DFT results

DFT (PBEsol) run on monoclinic WO3 (space group P2_1/c, no. 14), pressurized to 5 GPa finished: lowest q = 0 optical phonon frequency ν_opt (minus sign if imaginary) = 41.26 cm-1